When P replacing S ($\mathrm{P_{S}}$) in ordered Ge$_{0.5}$Si$_{0.5}$S$_2$ (I$\bar{4}$) (1 of 20 replaced) is calculated with HSE06@PBE, the theoretical E$_{LUMO}$ − E$_{HOMO}$ is 1.720 eV, the cell spin magnetic moment is 1 μB and the largest single-site spin moment (m$_{max}$) is 0.284 μB.